Calculated properties

Formula & Space group & System & Theory & Remark & Result \\
\hline
hydrogen interstitial defect in a-In-Sn-O, In/Sn = 9/1 & - & site average & HISS & a learned potential made the glass; not checked against measurements & lowest single-hop barrier for proton transfer to another O, charge +1 0.66 eV \\
amorphous InGaZnO4 (cooled at 270 K/ps) & - & In atom (bonded to 5 O; 3.80 Å from the defect) at an O vacancy with one H 2.3 Å away (charge -1; as H on metal; the missing O was bonded to 2 In and 2 Zn; the metals nearest to the vacant site are Zn at 1.6 Å, In at 1.8 Å, Zn at 1.9 Å, In at 2.3 Å and Ga at 3.4 Å) & r2SCAN & not checked against measurements; a learned potential made the glass; it may ionize in a larger cell; metals trap two of the electrons, and in HSE06 such forms are almost never as stable as charge +1; without the cell's charged background, about 0.2 eV higher per unit of positive charge; with the core hole its sign may differ & initial-state In 1s binding energy relative to the average for indium in the defect-free film 0.40 eV; initial-state In 1s core-level binding energy shift relative to the same atom in the defect-free structure -0.01 eV \\
TiN/Al₀.₆₇Sc₀.₃₃N/TiN stack in short circuit ((0001)-oriented wurtzite film, Ti-terminated (111) electrodes) & - & 8 cation planes thick, ordered alloy with zigzag chains of the rarer cation, rock-salt TiN strained to fit the film, single domain, with 1/3 O added for each outermost cation at its top interface, polarized toward the top interface, planes counted from the interface that the polarization points away from & r2SCAN+rVV10 & not checked against measurements; the electrode is strained by up to 5.6% & mean cation Bader charge q_Bader in cation plane 7 2.23 e; mean cation Bader charge q_Bader in cation plane 8 2.01 e \\
bare bixbyite In2O3(111) & - & recoil ejection of O from the surface, velocity given to the outermost O atom at 50° from the outward normal, random unshadowed azimuth, O-In bonds to the surface: 3, 1.78 nm² cell, T = 0 K & r2SCAN & not checked against measurements; not converged with the k-mesh & energy to remove a neutral O atom to infinity without relaxation 5.96 eV \\
short-circuited Ni(001)/Hf₀.₅Zr₀.₅O₂(001)/Ni(001) capacitor with the film in the ferroelectric Pca2_1 phase & - & 10 cation layers thick, ordered alloy, fcc Ni strained to match the film, abrupt interfaces, single domain, polarization relative to cubic fluorite & LDA on r2SCAN+rVV10 geometries & the same calculation in r2SCAN+rVV10 missed its lab check; includes any change in the interface's bonding & switching-induced shift of the electron injection barrier (P away from minus toward the electrode) -0.45 eV \\
wurtzite ZnO & P63mc & Os on Zn's site, charge +1, spin 3/2, about Cs symmetry, nucleus: O with 3 Zn at 2.00 to 2.03 Å and 1 Os at 2.09 Å, 2.09 Å from the atom with the most spin & PBEsol on HSE06 geometries & the ground state is unsure & isotropic ¹⁷O hyperfine constant A_iso -0.96 MHz; anisotropic ¹⁷O hyperfine coupling constant b (A∥ = a + 2b) -2.49 MHz; electric quadrupole interaction constant eQV_zz/h of O-17 -2.66 MHz; Voronoi spin population of the atom 0.066 electrons \\
layer of (001)-oriented m-HfO₂ with an amorphous SiO₂ underlayer & - & Si atom (bonded to 4 O at 1.59 to 1.81 Å; 3.5 Å from the defect's centre; 1.8 Å into the amorphous SiO2 from the interface) at an O vacancy with added 2 H (charge +4; 0.5 Å into the amorphous SiO2 from the interface) in a stack & HSE06 ΔSCF & atoms' shifts narrowly missed their lab check; one small model of the interface; atoms move off their sites; the passivant doesn't stay bonded at the defect; the frozen core made Si's shifts 12% too large in test molecules & XPS binding-energy shift of Si 2p from the same atom's defect-free value 1.85 eV \\
amorphous Ga-Zn-O with Ga:Zn = 2:1 & - & Ga atom (bonded to 5 O at 1.82 to 2.10 Å), defect-free, melt-quenched sample 3 & HSE06 on r2SCAN geometries & such values missed their lab check; a learned potential made the glass; the sign means little, as η is near 1 & gallium-71 quadrupolar coupling C_Q 16.2 MHz \\
substitutional Si on the C site near the SiO₂/4H-SiC(1-100) interface & - & in 4H-SiC, d = 1.9 Å from interface 1, site CN = 4 (Si) & TASK & one site in one model; shallow levels aren't counted & q(E_F = E_VBM), 4H-SiC 1 e; q at E_F = E_CBM (4H-SiC) 0.00 e \\
β-Si₃N₄(0001) with F and NH coverages of 6.0 and 6.0 nm⁻² & - & etch step (*N)SiF3 + HF(g) + HF(g) → *NH + HF(g) + SiF4(g) (HF breaking the last Si-N back bond, with a second HF as the proton's relay; once the site has reacted with 2 HF), cell area 1.50 nm² & r2SCAN+rVV10 & - & zero-point energy correction to the barrier relative to the adsorbed reactant -0.07 eV; zero-point correction to the barrier measured from the separated reactants 0.07 eV; ΔZPE for co-adsorption of both molecules prior to reaction 0.14 eV; vibrational zero-point energy of the separated products relative to that of the separated reactants 0.09 eV \\
amorphous HfO₂ film between (111)-oriented platinum electrodes & - & O atom (bonded to 1 H at 0.99 Å and 3 Hf at 2.23 to 2.66 Å; bonded to the added H; 2.8 Å into the amorphous HfO2 from the electrode's outer plane) at H on O's site (1.9 Å into the amorphous HfO2 from the electrode's outer plane) in a stack & PBEsol ΔSCF on r2SCAN geometries & atoms' shifts narrowly missed their lab check; one small model of the interface; the stack has a lower, rebuilt form; includes a wider rearrangement of the stack; atoms move off their sites; the oxide's binding energies are probably too high & O 1s BE (vs. E_F, calibrated to one measured line) 530.65 eV \\
alpha-Bi₂Se₃ & - & Co at an interstitial site, at the chemical-potential limit giving the lowest formation energy, Δμ(Co) = 0 eV (elemental reference) & r2SCAN+rVV10 with HSE06 band edges & a lower state may be missing; not checked against measurements & defect formation energy at the valence band maximum (q = +3) -0.02 eV; defect formation energy at the valence band maximum (q = +2) -0.44 eV; defect formation energy at the valence band maximum (q = +1) 0.15 eV; formation energy with the Fermi level at midgap 0.37 eV \\
initially bare Nb(110), after adsorbing 3.3 H per nm² & - & 0.92 nm² cell & r2SCAN+rVV10 & - & q_Nb from Bader analysis before modification, averaged over surface Nb that will bond to 1 added H -0.10 e; mean net atomic charge (Bader) after modification, surface Nb with 1 added H neighbours 0.11 e; mean Nb–Nb back-bond length before modification, for back bonds that stay intact, surface Nb bonded to 1 of the added H 2.827 Å; mean bond distance from surface Nb carrying 1 added H to its back-bonded Nb neighbors, intact bonds, after modification 2.840 Å \\
Mo(NH₃)(PF₃)₄ on β-Mo₂N(001) with both Mo and N atoms in the terminating layer & - & - & rev-vdW-DF2 & some starts fell apart, so it may be short-lived & adsorbate net charge from Bader charge analysis -0.84 e; adsorption-induced work function change at a coverage of one adsorbate per 1.62 nm² 0.48 eV; highest unscaled harmonic adsorbate frequency ω_max 3422 cm^-1 \\
α-cristobalite SiO2(101) with 4.9 NH2 per nm² & - & band of the Hf-N stretch of N bonded to two C and Hf (mixed with the rock of NH2 bonded to Hf and Si; the lower in wavenumber of 2 such; one mode per cell) at the reacting site after the step N-H* + Hf(NEtMe)4 → N-Hf(NEtMe)3* + HNEtMe, 1.6 nm² cell & r2SCAN+rVV10 & not checked against measurements; one of several forms of this termination; the product may have lower forms; less sure, as it couples to atoms that were held & infrared intensity I_⊥ (per cell, field perpendicular to the surface plane) 0.7 km/mol \\
rupture of the Si–Si bond in SiHF₂-SiH₃ (a cluster representing silicon) by hydrolysis in aqueous medium with NH₃ as promoter & - & with 3 extra explicit water molecules and 1 M etchant, via an associative route & ωB97M-V/SMD//B3LYP-D4 & this method missed its lab check & ΔE_el(separated reactants → product complex) -205.4 kJ/mol \\
the aqueous oxidation of the Al-As bond of Al(OH)2(H2O)-AsH2 (a cluster model of AlAs) by Br2 & - & 3 further explicit waters, etchant at 1 mol/L, multistep oxidation & ωB97M-V/C-PCM//B3LYP-D4 & this method missed its lab check; includes the metal's uptake of water; the metal may hold too few waters & free energy of the pre-reaction complex with respect to the isolated reactants at 25 °C -2.2 kJ/mol; first-intermediate Gibbs energy relative to separated reactants, bond unbroken and no new group apart from water on the metal after oxidant splitting at 25 °C -207.9 kJ/mol; ΔG_INT2 vs. infinitely separated reactants, intact bond and no new non-aqua ligand at the metal after oxidant scission, 25 °C -200.3 kJ/mol; free energy of the third transition state (Al-As bond breaking) with respect to the isolated reactants at 25 °C -200.6 kJ/mol; Gibbs free energy of the product complex relative to the separated reactants at 25 °C -272.7 kJ/mol \\
Ni2Si & Pnma & K migration by the vacancy mechanism, on Ni's site, paired with a vacancy of Ni, axes b < a < c & optB86b-vdW on r2SCAN geometries & not checked against measurements; the host rearranges differently round the pair and the lone vacancy; in the lowest pair an atom of Si has filled the Ni vacancy and left its own site empty & solute–vacancy binding enthalpy at 0 K (positive when the pair is bound) 0.65 eV \\
Ag2 cluster adsorbed on clean RuAl(110) & - & most stable of the structures adsorbed flat & PBEsol & - & shortest Ag-Ag bond length in the cluster 2.86 Å; closest contact with a surface Ru atom 2.62 Å; Q_Bader of the cluster -0.21 e; Hirshfeld-partitioned net spin moment on the supported cluster 0.0 μ_B; E_adh, frozen free-cluster reference (positive = bound) 4.15 eV \\
amorphous Ga-Zn-O with Ga:Zn = 5:1 & - & Ga atom (bonded to 5 O; 3.99 Å from the defect) at interstitial H (charge -1; as H on metal; nearest metals Ga at 1.7 Å, Zn at 1.7 Å, Ga at 3.0 Å, Ga at 3.1 Å and Ga at 3.2 Å) & r2SCAN & such values missed their lab check; a learned potential made the glass; usually not the lowest form at this charge; includes a lasting rearrangement of the glass & gallium-71 quadrupolar coupling C_Q 14.8 MHz; quadrupolar asymmetry 0.29 \\
cleavage of AlH₂Cl* into AlH₂* and Cl* on Al/Cu-terminated η2-CuAl(001) (setting with b shortest and a longest) & - & - & harmonic transition-state theory on r2SCAN+rVV10//rev-vdW-DF2 & the same calculation in rev-vdW-DF2 missed its lab check on barriers & log10 k_fwd (s⁻¹) at 200 °C 7.5; log10 k_fwd (s⁻¹) at 300 °C 8.3; log10 k_fwd (s⁻¹) at 400 °C 8.8; common logarithm of the rate constant of the back reaction in s⁻¹ per site, at 300 °C and unit coverages 8.8; log₁₀ of the surface reaction probability per collision from the gas phase at 300 °C 0.0 \\
Ba:Hf₀.₅Zr₀.₅O₂ in the antipolar Pbca phase, 6.25 cation% Ba, with compensating V_O on 3.12% of O sites & - & on a (001) polar-phase template at -2% epitaxial strain, in its own energetically favored orientation, one Hf₁₅Zr₁₅Ba₂O₆₂ quasirandom configuration & LDA & not checked against measurements & shortest lattice parameter of the pseudocubic cell 4.892 Å; intermediate pseudocubic lattice constant 5.136 Å; longest pseudocubic lattice constant 5.245 Å \\
polar orthorhombic Hf₀.₅Zr₀.₅O₂(001) thin film (space group Pca2_1) with silicon-terminated CoSi₂(001) top and bottom electrodes shorted together & - & 8 cation planes thick, ordered alloy, fluorite-type CoSi2 strained to fit the film, abrupt single-domain model, polarization counted from cubic fluorite, with 1 O added for each outermost cation at its top interface, polarized away from the top interface & r2SCAN+rVV10 & not checked against measurements; the electrode is strained by up to 5.1% & Δ(E_CBM − E_F) at the top interface relative to the stoichiometric termination -0.14 eV \\
GaAl7N8 & Cm & interstitial Li, an ordered alloy & DD-RSH-CAM & this charge state isn't settled & shortest Li–N bond length, q = +1 1.93 Å; shortest Li–N bond length, q = -1 2.01 Å \\